Computed values

1. tetragonal PdPtAuZn in I4/mmm, tetragonal: PET-OMat-S (machine-learned potential) formation energy -0.3 eV per atom
2. tetragonal Ca2ScPd4Ge3 in P-4m2, tetragonal: AM05 (remark: doubtful: it includes the strain energy of another functional's geometry) formation energy -0.8 eV per atom
3. LaNb2Al4 in I4/mmm: DFT-PBEsol formation energy -0.4 eV per atom
4. orthorhombic MnNb2Ge in Ama2, orthorhombic: DFT-HSE06 (remark: doubtful: a missing or small moment may come from starting with too little spin, or none) formation energy 0.2 eV per atom
5. monoclinic Ga8Te5Se2S in Pm, monoclinic: PET-OMAD-S+D3(BJ) (machine-learned potential) formation energy -0.4 eV per atom
6. orthorhombic La2SeS3 in Imm2, orthorhombic: DFT-PBEsol formation energy -1.8 eV per atom
7. monoclinic Pb6S5Te in C2/m, monoclinic: DFT-HSE06 formation energy -0.5 eV per atom
8. trigonal Sn4Cd3HgS8 in P-3m1, trigonal: DFT-r2SCAN formation energy -0.3 eV per atom
9. trigonal Nb6InS8 in P3, trigonal: DFT-r2SCAN formation energy -1.2 eV per atom
10. Ga4As3Bi in P-43m: PET-OMat-S+D3(BJ) (machine-learned potential) formation energy -0.1 eV per atom
11. tetragonal TaRuCo2 in I4/mmm, tetragonal: DFT-PBEsol formation energy -0.2 eV per atom
12. monoclinic BaTa2Se3S3 in Cm, monoclinic: DFT-r2SCAN formation energy -1.2 eV per atom
13. tetragonal CrN in I4/m, tetragonal: DFT-HSE06 (remark: doubtful: it includes the strain energy of another functional's geometry) formation energy 0.2 eV per atom; vs expt.: CrN (Fm-3m): formation enthalpy -0.6379 eV/atom (298 K)
14. monoclinic Ca2LaYGa4Si2Ge2 in C2/m, monoclinic: DFT-r2SCAN formation energy -0.6 eV per atom
15. rhombohedral Y2PTe in R-3m, rhombohedral: DFT-PBEsol formation energy -1.6 eV per atom
16. hexagonal SrAgBi in P63mc, hexagonal: DFT-r2SCAN (remark: doubtful: it includes the strain energy of another functional's geometry) formation energy -0.7 eV per atom
17. LaBiO4 in P21/c: DFT-HSE06 formation energy -2.0 eV per atom
18. monoclinic Mg2ZnHgTe4 in Pm, monoclinic: DFT-HSE06 formation energy -0.7 eV per atom
19. orthorhombic CdHg4STe4 in Imm2, orthorhombic: GAM (remark: doubtful: it includes the strain energy of another functional's geometry) formation energy -0.1 eV per atom
20. triclinic Ag3Br2Cl2 in P-1, triclinic: DFT-r2SCAN formation energy -0.6 eV per atom
21. hexagonal ZrPd2Sb in P63/mmc, hexagonal: DFT-r2SCAN formation energy -0.7 eV per atom
22. Ni3Si4 in R-3m: DFT (LDA) (remark: doubtful: it includes the strain energy of another functional's geometry) formation energy -0.5 eV per atom
23. orthorhombic Ba2Au2Sn in Immm, orthorhombic: SevenNet-l3i5 (machine-learned potential) formation energy -0.7 eV per atom
24. monoclinic Na5InS4 in P21/m, monoclinic: r²SCAN+D3(BJ) formation energy -1.3 eV per atom